HISS run on interstitial hydrogen in amorphous indium niobium oxide (In:Nb = 5:1) (remark: a learned potential made the glass; not checked against measurements; leaves out levels buried in the valence band; some of its traps are shallow in r2SCAN, and may ionise in a larger cell) finished: site-to-site standard deviation of the filled KS defect state, q = -1, hydroxyl plus two trapped electrons = 0.36 eV